Simulation summary

## tantalum hemicarbide (Ta2C) in P-3m1, trigonal, nitrogen trapped by the tantalum vacancy, N next to 5 Ta and 1 C, host C displaced off the lattice sites
DFT (r2SCAN) results
shortest N-Ta distance: 2.08 Å
shortest N-C distance: 2.62 Å
distance of N from the nearest ideal C site (a vacated one): 0.22 Å
distance of N from the nearest vacated Ta site: 2.4 Å

## CH3CH2NHCH3/CoSi2(110) with mixed Co/Si termination
detailed balance with unit sticking on optB88-vdW//rev-vdW-DF2 results
remark: the same calculation in rev-vdW-DF2 missed its lab check on binding energies
log10 of the desorption rate constant in s⁻¹ (200 °C): 4.5
log10 of the desorption rate constant in s⁻¹ (300 °C): 6.6
log10 of the desorption rate constant in s⁻¹ (400 °C): 8.1

## amorphous ternary oxide containing gallium and zinc in a mole ratio of 1 to 2, Zn atom (bonded to 4 O; 2.87 Å from the defect) at interstitial H (charge -1; as H on metal; nearest metals Ga at 1.7 Å, Zn at 1.7 Å, Ga at 2.6 Å, Zn at 2.9 Å and Zn at 3.3 Å)
DFT (r2SCAN) results
remark: such values missed their lab check; a learned potential made the glass; usually not the lowest form at this charge
quadrupole coupling C_Q of ⁶⁷Zn: -13.0 MHz
field-gradient asymmetry η: 0.48

## bilayer of α-In2Se3-type Ga2Te3 (fourfold side down) sliding from AbBcA BcCaB to AbBcA CaAbC stacking, sites lettered from the bottom, anions in capitals
r2SCAN+rVV10 results
remark: not checked against measurements; rough, as the gap is nearly or fully closed; a layer's own planes slip at some shifts, so it may keep its form only by symmetry
change in the electrostatic potential step (vacuum above minus below): 39.8 mV
switchable 2D polarization (half the magnitude of the change in the vertical dipole per area): 0.176 pC/m
interlayer binding energy (in AbBcA BcCaB stacking): 17.39 meV/Å²

## sapphire (alumina), Ru atom occupying an Al lattice site (Ru_{Al}), charge 0, spin 1/2, about C3 symmetry, nucleus: Ru with 6 O at 2.00 to 2.03 Å, part of the defect and with the most spin
PBEsol on HSE06 geometries results
remark: transition-metal guests' couplings missed their lab check; the orbital term is left out, and may be large
isotropic ¹⁰¹Ru hyperfine coupling a: 47.9 MHz
axial ¹⁰¹Ru hyperfine coupling b (A∥ = a + 2b): -35.4 MHz

## partially Cl-substituted H–Si(111), one H per top Si atom before 5.2 H→Cl exchanges per nm², one impact of a neutral 50 eV Ar atom, incident along the normal, aimed at a point 0.1 Å from the highest Si atom, on a line that passes 0.10 Å from H 1.5 Å above the top and 0.10 Å from Si at the top, slab at 0 K, depths below the host's highest atom, negative above it
r2SCAN molecular dynamics results
remark: one trajectory, not a mean
gain in potential energy (at 432.4 fs): 12.16 eV

## m-hafnium oxide, In–Y defect pair (In_{Hf}–Y_{Hf}), charge -1, spin 1/2, about C1 symmetry, nucleus: In with 7 O at 2.08 to 2.50 Å, part of the defect, 2.5 Å from the atom with the most spin
r2SCAN on HSE06 geometries results
remark: this charge is never the stable one; the isotropic part lacks core polarization
isotropic ¹¹⁵In hyperfine coupling a: -113 MHz
axial ¹¹⁵In hyperfine coupling b (A∥ = a + 2b): 1.73 MHz

## α-cristobalite SiO2(101) slab with 4.9 single Si–OH groups per square nanometer of surface, reaction O-SiH2(NHtBu)* + MeOH → O-SiH2(OMe)* + tBuNH2 (co-reactant's ligand exchange; following O-H* + SiH2(NHtBu)2 → O-SiH2(NHtBu)* + tBuNH2; the grafted Si is bonded to one O of the surface), 1.63 nm² cell
r2SCAN+rVV10 results
remark: not checked against measurements
adsorption energy before reaction (negative if bound): -0.86 eV
reaction energy (from the separated reactants to the separated products): -0.14 eV
reaction energy (from the separated reactants to the separated products, at the best site found): -0.26 eV

## SnS-structured monolayer PbSnSSe with Sn and S uppermost and Pb and Se lowermost, uniform polarization reversal at fixed lattice, s is the path length over all atoms
r2SCAN+rVV10 results
remark: not checked against measurements
polar displacement of the metals along the armchair axis at s = 0.12 Å: 0.27 Å
polar displacement of the metals along the armchair axis at s = 0.24 Å: 0.20 Å
polar displacement of the metals along the armchair axis at s = 0.37 Å: 0.11 Å
polar displacement of the metals along the armchair axis at s = 0.51 Å: 0.00 Å
polar displacement of the metals along the armchair axis at s = 0.6 Å: -0.07 Å
polar displacement of the metals along the armchair axis at s = 0.73 Å: -0.16 Å

## reaction SiF3-OTi(OH)3 + HF + H3O⁺ (aqueous Si–O cleavage, Ti silicate cluster model), 3 further explicit waters, etchant at 1 mol/L, its parts already together, associative path
ωB97M-V/SMD//B3LYP-D4 results
remark: this method missed its lab check; includes the metal's uptake of water; the metal may hold too few waters; forms with a further bridge, which can be much lower, were left out
electronic energy of the reactant complex relative to the separated reactants: -101.9 kJ/mol
electronic energy of the first transition state relative to the separated reactants (Si-F forms and 2 H transfers): -80.0 kJ/mol
electronic energy of the first intermediate relative to the separated reactants (adduct): -131.6 kJ/mol
electronic energy of the second transition state relative to the separated reactants (Si-O forms): -117.1 kJ/mol
electronic energy of the second intermediate relative to the separated reactants (adduct): -136.7 kJ/mol
electronic energy of the third transition state relative to the separated reactants (Si-O breaks and H transfer): -100.2 kJ/mol

## bare β-Ga2O3(010), Hf atom (bonded to 4 Cl, and to 2 O of the surface) of intact adsorbed HfCl4, coverage 0.73 per nm²
r2SCAN ΔSCF on r2SCAN+rVV10 geometries results
remark: not checked against measurements; the surface is metastable, as it has a lower form; at best metastable, as a reacted form is lower; a bond of the surface opens; less sure for a transition metal in a compound
core-level Hf 4f7/2 binding-energy shift (relative to Hf bonded to 4 Cl in gaseous HfCl4): -1.19 eV
initial-state part of the Hf 4f7/2 shift (relative to Hf bonded to 4 Cl in gaseous HfCl4): 0.00 eV
final-state (screening) part of the Hf 4f7/2 shift (relative to Hf bonded to 4 Cl in gaseous HfCl4): -1.19 eV

## SnO2 (P42/mnm) with S on 1.04% of the O sites (5.7×10²⁰ cm⁻³), periodic array of neutral dopants, at the undoped r2SCAN lattice, site symmetry m, no spin-orbit coupling
TASK on r2SCAN geometries results
remark: the same calculation in HSE06 missed its lab check; another form is close in energy, and other methods may prefer it; other states lie between the host-like edges
theoretical change in the band gap on doping (between the host-like band edges): 0.099 eV

## monoclinic ZrO2 in P21/c, Si on Zr's site next to Ti on Zr's site, charge 0
DFT (r2SCAN) results
remark: such values missed their lab check
initial-state O 1s binding-energy shift from the perfect crystal (one atom 2.8 Å from the defect's centre): 0.47 eV
initial-state O 1s binding-energy shift from the perfect crystal (one atom 2.9 Å from the defect's centre): 0.14 eV
initial-state O 1s binding-energy shift from the perfect crystal (one atom 3.2 Å from the defect's centre): -0.40 eV
initial-state O 1s binding-energy shift from the perfect crystal (one atom 3.5 Å from the defect's centre): 0.14 eV
initial-state O 1s binding-energy shift from the perfect crystal (one atom 4.0 Å from the defect's centre): -0.62 eV
initial-state O 1s binding-energy shift from the perfect crystal (one atom 4.4 Å from the defect's centre): -0.56 eV

## the transition state for diffusion of H into the Si-terminated C49-TiSi2(021) surface, axes a < c < b, the most weakly bound atom of an adsorbed layer of 9.8 H atoms/nm² (8 per cell), with the others left on the surface, between its most stable site up to 2.37 Å deep and that 2.37 to 4.73 Å deep
rev-vdW-DF2 results
remark: the real surface would probably be partly covered by its own adatoms; the saddle leads to a state with another adatom moved
height of H above the clean surface's top atoms: -3.40 Å
distance from H to the nearest Si: 1.73 Å
distance from H to the nearest Ti: 1.78 Å
distance from H to the nearest other H of the layer: 3.64 Å
Bader charge of H: -0.56 e

## β-Si3N4(0001) (NH2: 6.0 nm⁻², NH: 6.0 nm⁻²), band of the bend of SiH bonded to two Cl and N (mixed with the bend of NH bonded to two Si; the higher in wavenumber of 2 such; one mode per cell) at the reacting site after the step N-H* + SiHCl3 → N-SiHCl2* + HCl, 1.5 nm² cell
r2SCAN+rVV10 results
remark: such values missed their lab check in r2SCAN+rVV10; the product may have lower forms
harmonic wavenumber: 840 cm-1

## polar orthorhombic ZrO2 (space group Pca2_1) with 6.25% of the cations replaced by Y and 6.25% by V, stress-free, one quasi-random Zr28Y2V2O64 cell, uniform polarization reversal with the polar and spacer layers swapping roles
r2SCAN+rVV10 results
remark: not checked against measurements; the path passes a structure below both polar states
switching barrier: 10.9 meV per formula unit

## O interstitial near the amorphous HfO2/amorphous SiO2 interface, 5.0 Å into the amorphous SiO2 from interface 1, bonded to 1 O + 1 Si at charge 0, bonded to 2 Si at charge -2
hybrid DFT (HSE06) results
remark: one site in one model
net spin moment (charge state -2): 0.00 μB
length of the O atom's shortest bond, to Si (charge state -2): 1.624 Å
intrinsic atomic orbital (IAO) charge of the O atom (charge state -2): -0.95 e

## the reaction CHCHCCHC* → CHCHCCC* + H* on Al/Cu-terminated η2-CuAl(001) (axes b < c < a)
harmonic transition-state theory on optB88-vdW//rev-vdW-DF2 results
remark: the same calculation in rev-vdW-DF2 missed its lab check on barriers
log10 of the forward rate constant in s⁻¹ (200 °C): -0.8
log10 of the forward rate constant in s⁻¹ (300 °C): 1.7
log10 of the forward rate constant in s⁻¹ (400 °C): 3.5
log10 of the backward rate constant in s⁻¹ (300 °C, per site at unit coverages): 2.9

## fluorinated (111) surface of cubic bixbyite In2O3 with 3.4 bridging F atoms per nm², surface In atom (bonded to 5 O, and to Cl of the adsorbate; 1.6 Å below the adsorbate-free surface's top heavy atom) beside reacted HCl (split into Cl (on In) and H (on O)), coverage 0.56 per nm²
HSE06 ΔSCF on r2SCAN+rVV10 geometries results
remark: its lab check passed, but had no case like this; its calibration, in a metal, may not carry over; other products may be lower
core-level In 3d5/2 binding energy (from the vacuum level of the adsorbate-free surface, calibrated to one measured line): 450.78 eV

## Rh(EtCp)(cod) adsorbed on Rh(211) precovered with 11.2 H per nm², 1.78 nm² cell, cod: 1,5-cyclooctadiene
rev-vdW-DF2 results
remark: an adsorbate's ring lies on the surface, and has nearly left its metal
shortest bond from adsorbate Rh to surface Rh: 2.69 Å
shortest bond from adsorbate C to surface Rh: 2.15 Å
longest C-C bond length within the adsorbate: 1.55 Å
longest Rh-C bond length within the adsorbate: 2.26 Å

## non-crystalline In–Ga–Zn oxide with [In]:[Ga]:[Zn] = 2:3:1, O atom (bonded to 2 In and 2 Ga; 2.63 Å from the defect) at an O vacancy with one H 2.1 Å away (charge -1; as H on metal; the missing O was bonded to 1 In and 2 Ga; the metals nearest to the vacant site are Ga at 1.6 Å, Ga at 1.6 Å, In at 2.3 Å, Ga at 3.5 Å and Ga at 3.8 Å)
HSE06 on r2SCAN geometries results
remark: such values missed their lab check; a learned potential made the glass; metals trap two of the electrons, and in HSE06 such forms are almost never as stable as charge +1; the sign means little, as η is near 1
quadrupole coupling C_Q of ¹⁷O: 2.23 MHz

## V_Ga near the interface of SiO2 on polar Al0.25Ga0.75N surfaces, 5.8 Å into the Al0.25Ga0.75N from interface 1, the metal face, (0001), of Al0.25Ga0.75N against SiO2, at a site bonded to 4 N, Fermi level at the VBM of Al0.25Ga0.75N, against α-Ga
HISS results
remark: one site in one model; the defect moves or rebonds away from this site; a hybrid's energy for a metal is a doubtful reference; not checked against measurements
formation energy (charge +2): 5.99 eV

## a-GeSe2, reaction Ge-Se + H2O → Ge-OH + H-Se of one molecule with one Ge-Se bond, at one 2.36 Å bond picked as typical, with the attacked Ge bonded to 4 Se, and the leaving Se to 2 Ge at an angle of 95° to the bond
transition-state theory on r2SCAN+rVV10 results
remark: not checked against measurements; a learned potential made the glass; a higher saddle may lie on the way; no tunnelling or back reaction
log10 of the prefactor in s⁻¹ (including the zero-point term, 900 °C): 10.9

## hydroxylated bixbyite Y2O3(111), with 3.1 bridging OH per nm², etch step *Y + *OH + HF(g) + H2O(g) → *Y-F + H2O(g) + H2O(g) (HF turning OH into H2O, with H2O as the proton's relay), 1.94 nm² cell
rev-vdW-DF2//r2SCAN+rVV10 results
remark: not checked against measurements; a higher saddle may lie on the way; a lower path may exist
overall barrier (largest rise from any state to a later one, desorption included): 1.67 eV